Calculated properties

compound & theory & heat of formation [eV atom⁻¹] & measured \\
\hline
alpha-copper(II) iodate & r2SCAN+D4 & -0.4 & Cu(IO3)2 (monoclinic): formation enthalpy = -411 kJ/mol \\